- an O vacancy near the interface of SiO2 on the polar faces of 4H-SiC, 3.5 Å into the amorphous SiO2 from interface 1, the Si face, (0001), of 4H-SiC against SiO2, total charge 0, reaction: Si-Si + NH3 → Si-NH2 + H-Si: r²SCAN (remark: one path at one site in one model; the bonds that change differ from those named; not checked against measurements) reaction energy, ΔE -0.42 eV
- O vacancy near the Al₂O₃/In-terminated InP(001) interface, 5.8 Å into the amorphous Al2O3 from interface 2, the lower cation-terminated (001) face of InP against Al2O3, at a site bonded to 3 Al: HSE (remark: one site in one model; a nearby site is lower; a lower state of another sort isn't counted; not converged with the cell's size; a lower structure may be missing; this method missed its lab check) energy of the +2/+1 transition level relative to the valence-band edge of InP 1.07 eV, trap level (+2/+1) below E_C of InP 0.25 eV, Fermi level above the amorphous Al₂O₃ VBM at which charge states +2 and +1 have equal formation energy 2.64 eV, thermodynamic transition level (+2/+1), energy below the conduction band minimum of amorphous Al₂O₃ 2.79 eV